Computed values

We ran DFT-r2SCAN on a (100) slab of SrCuSF (P4/nmm) (5.8 Å slab) and found that its E_surf is 0.8 J m⁻².